DFT results

- ordered Hf0.75Ti0.25Bi (#59), sheet, 1-layer: r2SCAN+D3(BJ) work function φ 4.40 eV
- Al3PdIr2Zr3, (10-10) film, thickness ≈ 12 Å, indices referred to the ordered cell: PBEsol work function φ 4.03 eV
- SnAg2, (100) film, around 7 angstroms thick, outermost tin swapped out for zirconium: LDA work function φ 4.01 eV
- MgYAuCu, (110) film, about 7 Å thick, with Pd for the outermost Au: HISS+SOC (remark: doubtful) work function φ 3.26 eV
- IrNb8 (#139), (100) slab, 4.8 Å thick film: MS1 work function φ 3.68 eV
- Ir5Ta (#65), (010) slab, 5.8 Å thick film: r2SCAN+rVV10 work function φ 5.11 eV
- CuAuPt4 (#123), (110) slab, 9.8 Å thick film: AM05 work function φ 5.40 eV
- Ca2Ag (I4/mcm), (101) surface, 12.2 Å film: r²SCAN work function φ 2.83 eV
- WNb2HfN4 (#187), (11-20) slab, 7.4 Å thick film: PBEsol work function φ 4.06 eV
- Te (Pm-3m), (001) surface, 16.2 Å film: mBEEF work function φ 4.93 eV [expt.: Te (P3121): work function 4.73 eV (thermal work function)]
- BiY4Mg3 (#166), (11-20) slab, 13.3 Å thick film: r2SCAN+SOC work function φ 3.65 eV
- PdCo4Sc5 (#123), (110) slab, 8.7 Å thick film: r²SCAN work function φ 3.90 eV